Computed values

1. ferroelectric lithium niobate, interstitial tungsten atom (W<sub>i</sub>): DD-RSH-CAM (remark: a lower state may be missing; spin-orbit coupling matters here, and is left out; less sure for a partly filled d or f shell; this method missed its lab check) (0/+) level relative to the valence band maximum 5.19 eV, (0/+) level's depth below the conduction band minimum 1.10 eV
2. zincblende Ge<sub>0.5</sub>Si<sub>0.5</sub> (space group F-43m), sulfur dopant on a germanium site (S<sub>Ge</sub>): DD-RSH-CAM (+/2+) level relative to the valence band maximum 0.31 eV, (+/2+) level's depth below the conduction band minimum 0.70 eV, (0/+) level relative to the valence band maximum 0.64 eV, (0/+) level's depth below the conduction band minimum 0.37 eV
3. rhombohedral lanthanum aluminate, aluminum–oxygen divacancy (Vac<sub>Al</sub>–Vac<sub>O</sub>), energetically preferred configuration in each charge state: DD-r2SCAN (remark: not checked against measurements) (2-/-) level relative to the valence band maximum 4.74 eV
4. free-standing monolayer 2H-WSe<sub>2</sub> with C replacing Se next to a vacancy of Se in the opposite Se plane: HSE06 (remark: such values missed their lab check) (0/+) level relative to the valence band maximum -0.23 eV, (0/+) level's depth below the conduction band minimum 2.30 eV, ε(+1/0) − E<sub>vac</sub> -5.70 eV, (-/0) level relative to the valence band maximum 1.65 eV, (-/0) level's depth below the conduction band minimum 0.43 eV, ε(0/-1) − E<sub>vac</sub> -3.83 eV